Computed values

At the r²SCAN+rVV10 level, Fr₂P₂S₆ [#71] shows a V_zz(Fr) of 10.1 ×10²¹ V/m², an asymmetry parameter of the electric field gradient at Fr of 0.64, a V_zz(P) of -5.10 ×10²¹ V/m² and an asymmetry parameter of the electric field gradient at P of 0.46.
According to r2SCAN, Sr₂Pt₃GaGe₄ [#115] has a V_zz(Sr) of 2.17 ×10²¹ V/m², an asymmetry parameter of the electric field gradient at Sr of 0.98, a magnitude of the Sr quadrupole coupling constant of 16.0 MHz, a highest NQR transition frequency for Sr of 2.45 MHz, a V_zz(Ga) of -6.03 ×10²¹ V/m² and an asymmetry parameter of the electric field gradient at Ga of 0.00.